Sb at the Σ3 (112)[1-10] symmetric tilt grain boundary in bcc Mo, one solute atom per 0.73 nm²
functional: RPBE
remark: the same calculation in r2SCAN missed its lab check
segregation energy from a substitutional site in bulk Mo (negative if bound) (most stable site): -0.31 eV

Zn segregant at the N-terminated Mo(110)/TiN(111) coincidence interface, 1 solute per 0.98 nm², 14:13 surface unit cell match, twist angle 0.8°, TiN strain 0.2% and -2.7%
functional: r2SCAN meta-GGA
remark: not checked against measurements; an idealized interface, with no sites tried inside the TiN
segregation energy from a substitutional site in bulk Mo (negative if bound) (most stable site): -0.30 eV